First-principles data

[revTPSS] Sc2Hg3Sb4 [P-43m]: electron effective mass m* = 0.40 m₀
[DFT (PBEsol)] CdAl2O4 [P21/m], biaxially strained by -2% in the (001) plane: electron effective mass m* = 0.35 m₀
[AM05] MgZnMo2O8 [P2] (remark: doubtful: the differences between the cells may be largely numerical noise or rounding): electron effective mass m* = 1.28 m₀
[DFT (PBEsol)] Mg2AuInS4 [I-42m], biaxially strained by +2% in the (001) plane: electron effective mass m* = 0.16 m₀
[vdW-DF2] ZnN6 [C2], at 4 gigapascals (remark: doubtful): electron effective mass m* = 1.02 m₀
[optB88-vdW] Na3Sr3Sb2Bi [P-62m]: electron effective mass m* = 0.09 m₀
[HSE06+D3(BJ)] C16H11IO [P1] (remark: doubtful): electron effective mass m* = 4.73 m₀
[AK13] PbZrO3 [Amm2]: electron effective mass m* = 0.46 m₀
[DFT (PBEsol)] Sr3MgFe2O9 [P-3m1], biaxially strained by -3% in the (0001) plane (remark: doubtful): electron effective mass m* = 2.08 m₀
[GAM] K2Li2HfS4 [C2/m], [010]–[001] shear strain: +3.38% (remark: doubtful): electron effective mass m* = 0.62 m₀
[DFT-LDA] C2As2F12N2Te4 [P21/c], at 4 gigapascals: electron effective mass m* = 0.94 m₀
[rVV10] C10H14O4Pt [P-1], biaxially strained by -0.8% in the (001) plane: electron effective mass m* = 2.62 m₀
[optB88-vdW] InSbSSe2 [P3m1]: electron effective mass m* = 0.17 m₀
[vdW-DF3-opt2] Al3GaO4 [C2], +2% biaxial strain in the (001) plane (remark: doubtful): electron effective mass m* = 0.94 m₀
[r2SCAN meta-GGA] ordered Cd0.8Zn0.2S [R3m], biaxially strained by +2.4% in the (0001) plane: electron effective mass m* = 0.16 m₀
[AM05] CrGe2 [P6222] (remark: doubtful: the gap is so narrow that the bands may be inverted): electron effective mass m* = 3.11 m₀
[DFT-LDA] Ba4ZnO5 [I4]: electron effective mass m* = 0.38 m₀
[r2SCAN meta-GGA] Sr3V2O8 [C2], (001) plane strained biaxially by +1.6%, remaining dimensions unchanged (remark: doubtful): electron effective mass m* = 2.27 m₀
[LAK] B8AsP3Sb4 [C2]: electron effective mass m* = 0.30 m₀
[r2SCAN+D3(BJ)] BiAs7Te12 [Pm] (remark: doubtful: the gap is so narrow that the bands may be inverted): electron effective mass m* = 0.14 m₀
[rVV10] CAl4Cl6O [R3m]: electron effective mass m* = 1.58 m₀
[DFT (PBEsol)] Pb7STe6 [C2/m], biaxially strained by +1% in the (001) plane: electron effective mass m* = 0.17 m₀
[DFT (PBEsol)] Sr4MgZnSb4 [Cm], biaxially strained by +0.75% in the (001) plane: electron effective mass m* = 0.29 m₀
[HISS] C4H11NO2S [Pmn21], [100]–[001] shear strain: +2.25%: electron effective mass m* = 1.05 m₀